According to PET-OMAD-S (machine-learned potential), indium gallium scandium phosphide (In4GaScP6) (Pmm2) has a bulk elastic modulus of 67 GPa.

According to PET-MAD-S 1.6 (machine-learned potential), Hf2CTe (P63/mmc) has a bulk elastic modulus of 140 GPa.

At the PET-MAD-S 1.6 (machine-learned potential) level, Ti3ZrNb2GeSi2 (Amm2) shows a bulk elastic modulus of 148 GPa.

At the PET-OMat-S (machine-learned potential) level, zirconium vanadium nitride (ZrVN2) (P3m1) shows a bulk elastic modulus of 231 GPa.

At the GGA-PBEsol level, intermetallic MnAl2 (P4/mmm) shows a bulk elastic modulus of 109 GPa.

According to r²SCAN, NaCl-type RaO has a bulk elastic modulus of 68 GPa.

At the PET-OMAD-S (machine-learned potential) level, intermetallic IrRhZnAl (P4222) shows a bulk elastic modulus of 208 GPa.

At the r²SCAN level, yttrium lithium germanide (Y3Li4Ge4) (Immm) (using the Y3Cu4Ge4 cell parameters) shows a bulk elastic modulus of 85 GPa.

At the GGA-PBEsol level, Ca3BeN2O (P4/mmm) shows a bulk elastic modulus of 98 GPa.

According to GFN1-xTB (tight binding), MoTiS3Se (R3m) (remark: doubtful: it relaxed to a cell whose proportions differ from the given one's by over 8%) has a bulk elastic modulus of 54 GPa.

According to SevenNet-l3i5 (machine-learned potential), sodium lithium gold fluoride (NaLiAuF6) (P-31c) has a bulk elastic modulus of 32 GPa.

According to GAM, bismuth indium fluoride (BiInF6) (R-3) (remark: doubtful: it relaxed to a cell whose proportions differ from the given one's by over 8%) has a bulk elastic modulus of 10 GPa.

According to r²SCAN, ordered Hg0.5Cd0.5Te (P-4m2) has a bulk elastic modulus of 40 GPa.

At the GGA-PBEsol level, Pd5AuP (P4/mmm) shows a bulk elastic modulus of 194 GPa.

According to SevenNet-l3i5 (machine-learned potential), cesium ruthenium fluoride (Cs2RuF6) (P-3m1) has a bulk elastic modulus of 20 GPa.

At the GGA-PBEsol level, beryllium copper sulfide (BeCu3S4) (P-43m) shows a bulk elastic modulus of 97 GPa.

According to GGA-PBEsol, InAlPSb (P3m1) has a bulk elastic modulus of 59 GPa.

At the PET-OMat-S (machine-learned potential) level, intermetallic V4Mo (R-3m) shows a bulk elastic modulus of 183 GPa.

According to r²SCAN, intermetallic Sr2Pd2Ag (C2/c) has a bulk elastic modulus of 55 GPa.

According to EAM (force field), intermetallic NiPtPd4Au2 (I4/mmm) has a bulk elastic modulus of 181 GPa.

At the PET-MAD-S 1.6 (machine-learned potential) level, palladium germanide (PdGe) (Cmcm) shows a bulk elastic modulus of 117 GPa.

At the MACE-MPA-0 (machine-learned potential) level, Cr2GeN (P63/mmc) shows a bulk elastic modulus of 128 GPa.

According to PET-MAD-S 1.6 (machine-learned potential), Hf5Sc2N3 (R-3m) has a bulk elastic modulus of 122 GPa.

According to GGA-PBEsol, CaTa7O9 (P4/mmm) has a bulk elastic modulus of 235 GPa.

At the EAM (force field) level, intermetallic Ta3W4 (R3m) shows a bulk elastic modulus of 254 GPa.

At the PET-OMat-S (machine-learned potential) level, intermetallic LaCr12 (I4/mmm) shows a bulk elastic modulus of 160 GPa.

According to PET-OMat-S (machine-learned potential), hafnium tin arsenide (Hf6Sn2As) (P-62m) has a bulk elastic modulus of 116 GPa.

According to SevenNet-0+D3(BJ) (machine-learned potential), cesium lanthanum yttrium oxide (Cs2LaYO4) (P2/m) has a bulk elastic modulus of 75 GPa.

At the CHGNet 0.3.0 (machine-learned potential) level, K2RuF6 (P-3m1) shows a bulk elastic modulus of 20 GPa.

According to GGA-PBEsol, layered perovskite MnK2F4 has a bulk elastic modulus of 48 GPa.

According to PET-OMat-S (machine-learned potential), lithium thorium arsenide (Li2ThAs2) (P-3m1) has a bulk elastic modulus of 52 GPa.

At the MACE-MPA-0 (machine-learned potential) level, ordered Zr2.5Ti0.5GaC (Amm2) shows a bulk elastic modulus of 133 GPa.